DFT results

r2SCAN molecular dynamics gives the recoil ejection of F from the surface of aminated monoclinic HfO2(001), with 3.8 bridging NH2 and 3.8 bridging OH per nm², then modified (added HF: 5.7 per nm²) (F coordinated to 1 Hf of the surface and sitting 2.32 Å below the top atom, one run after a 8.616 eV kick straight out along the normal, lateral cell area 1.06 nm², 0 K) (remark: the fragment may still share charge with the slab where its flight was stopped) a restoring force on F at 47.23 fs of 0.64 eV/Å, a restoring force on F at 54.31 fs of 0.70 eV/Å, a restoring force on F at 63.16 fs of 0.52 eV/Å, a restoring force on F at 70.66 fs of 0.51 eV/Å and a restoring force on F at 79.66 fs of 0.39 eV/Å.